First-principles data

r²SCAN run on Zr₄PtAg (P4/mmm, No. 123), (110) slab, t_film = 9.4 Å finished: electron work function = 3.7 eV
HSE06 run on Sc₂CF₂ MXene finished: bulk modulus B0 = 47 GPa
PET-OMAD-S (machine-learned potential) run on ordered Sn₀.₅Ge₀.₀₆₂₅Si₀.₄₃₇₅ (P4̄, No. 81), Ga at the Sn position (site 2 of 4), site fraction 1/16 finished: substitution energy = -0.1 eV
r²SCAN run on WZn₆ (Fm3̄m, No. 225), neutral Zn antisite on the W site, 28-site supercell finished: avg. 1NN radial relaxation around the defect (+ outward, − inward) = 0.042 angstrom, maximum host-atom displacement = 0.042 angstrom
r²SCAN+rVV10 run on V6FeIr (Pm-3), Al substituting for Fe, 1 in 4 finished: DOS within ~0.4 eV of EF = 0.784 states/eV per atom
HSE06 run on PtPd₅GeSi₂ (Amm2, No. 38), Cd at the Pd position (site 3 of 3), site fraction 1/20 (remark: doubtful: it includes the strain energy of another functional's geometry) finished: substitution energy = 1.3 eV
GGA-PBEsol run on Ca₂Rh₃CuSb₄ (C222, No. 21), Hf at the Ca position, site fraction 1/6 finished: DOS within ~0.4 eV of EF = 0.531 states/eV per atom
r²SCAN run on Hf5AgSn3 (P63/mcm), Zr substituting for Hf (7-fold site), 1 in 20 finished: substitution energy = -0.4 eV
r²SCAN+SOC run on Fr₃CuAg₂Sb₂ (C2/m, No. 12) finished: harmonic mean of the directional hole effective masses = 0.772 m_e
r²SCAN run on La₂Ir₄RhGe₃ (C222, No. 21), Pt at the Ir position (site 1 of 3), site fraction 1/12 finished: DOS within ~0.4 eV of EF = 0.565 states/eV per atom
GGA-PBEsol run on Sc₄TaP₄N (Immm, No. 71) (remark: doubtful: the cell and its end members may not have kept one structure) finished: excess enthalpy over a mechanical mixture of Immm Sc₄TaN₅ and Immm Sc₄TaP₅ = 163.2 meV atom⁻¹
GGA-PBEsol run on Mg4IrRh3 (R-3m) finished: enthalpy of formation = -0.3 eV/atom
BEEF-vdW run on Y2VAsO8 (I-4m2), neutral O vacancy (next to 1 V), 36-atom cell, from the pure elements (remark: doubtful: it includes the strain energy of another functional's geometry) finished: defect formation enthalpy ΔHf = 5.5 eV
HSE06 run on Ba₃YHf₂O₉ (P3̄m1, No. 164), neutral Ba vacancy (site 2 of 2), 30-atom supercell, elemental reference states (remark: doubtful: it includes the strain energy of another functional's geometry) finished: defect formation enthalpy ΔHf = 10.6 eV
HSE06 run on RbMgMnCl₆ (C2, No. 5), (100) slab, t_film = 9.8 Å finished: computed Eg = 1.8 eV
PET-OMat-S (machine-learned potential) run on TaSi2C3 (Cmc21) finished: enthalpy of formation = 0.0 eV/atom
PET-MAD-S 1.6 (machine-learned potential) run on In5Al (Cmmm), neutral In vacancy (site 1 of 3), 36-atom cell, Al-rich finished: defect formation enthalpy ΔHf = 0.0 eV
r²SCAN run on Mg5Se4Te (I-4m2), (100) surface, 6.4 Å film finished: electron affinity (EA) = 3.0 eV
MS1 run on hexagonal LaH₃O₃ (P6₃/m, No. 176), (0001) slab, t_film = 3.8 Å finished: electron affinity (EA) = 1.1 eV
HSE06+D3 run on HfP2O6F2 (P-3m1), sheet, 3 layers finished: computed lowest direct band-gap energy E_dir = 6.768 eV
RS-DDH run on CsScS₂ (R3m, No. 160) finished: computed largest energy gap near the Fermi level = 3.052 eV, computed ε(lowest unoccupied) − ε(highest occupied) = 3.052 eV
LDA run on ScCoP (Pnma) finished: DOS within ~0.4 eV of EF = 0.708 states/eV per atom
GGA-PBEsol run on Ag₃Cu₃Pt (Cmcm, No. 63) finished: excess enthalpy over a mechanical mixture of I4/mmm Ag₃Cu₄ and I4/mmm Ag₃Pt₄ = -54.38 meV atom⁻¹
GGA-PBEsol run on AgCuHgSnTe4 (I-4), Mg substituting for Cu, 1 in 5 finished: computed ε(lowest unoccupied) − ε(highest occupied) = 0.000 eV
GGA-PBEsol run on HfZr2Rh3 (Immm), (001) surface, 14.9 Å film finished: computed Eg = 0.0 eV
GGA-PBEsol run on In₂GeTe₆ (C2/c, No. 15) finished: speed of sound (shear waves, polycrystal) = 1.221 km/s, Debye characteristic temperature from elastic data = 120.5 K
r²SCAN run on Sr2HfTe4 (Pbam), (010) surface, 13.1 Å film finished: computed Eg = 1.1 eV
HSE06 run on Pd₇In, thin film exposing the (100) face, ~8 Å thick finished: computed Eg = 0.0 eV
HSE06 run on Nb2W2SeTe7 (P3m1), Sb substituting for Te (site 6 of 7), 1 in 21 (remark: doubtful: it includes the strain energy of another functional's geometry) finished: substitution energy = 1.4 eV
M06-SX run on ordered Cs₁.₅Rb₀.₅CdPb (Pm, No. 6) finished: computed largest energy gap near the Fermi level = 0.608 eV, computed ε(lowest unoccupied) − ε(highest occupied) = 0.608 eV
HSE06 run on tin sesquiselenide (Sn₂Se₃) (R3̄c, No. 167), (101̄1) slab, t_film = 8.7 Å finished: electron work function = 5.2 eV
MACE-MPA-0 (machine-learned potential) run on ZnCdAc4O8 (Cmmm) finished: mean atomic volume = 16 Å³ per atom